Calculated properties

Calculations on GaYBa [#63] with r²SCAN+rVV10 yield a monolayer thickness t (top to bottom atomic plane) of 8.46 Å, an interlayer distance in the bulk crystal of 12.30 Å and a closest atomic contact between neighboring layers of 4.66 Å.
Calculations on uranyl hydroxide [#64] with r²SCAN+rVV10 yield a monolayer thickness t (top to bottom atomic plane) of 3.34 Å, an interlayer distance in the bulk crystal of 5.11 Å and a closest atomic contact between neighboring layers of 1.78 Å.
Calculations on YH₂Cl [#166] with r²SCAN+rVV10 yield a monolayer thickness t (top to bottom atomic plane) of 6.76 Å, a monolayer strain on release from the crystal of 0.0 %, an interlayer distance in the bulk crystal of 9.74 Å and a closest atomic contact between neighboring layers of 3.67 Å.
Calculations on Sr₂P [#164] with r²SCAN+rVV10 yield a monolayer thickness t (top to bottom atomic plane) of 3.15 Å, a monolayer strain on release from the crystal of 0.0 %, an interlayer distance in the bulk crystal of 7.48 Å and a closest atomic contact between neighboring layers of 5.05 Å.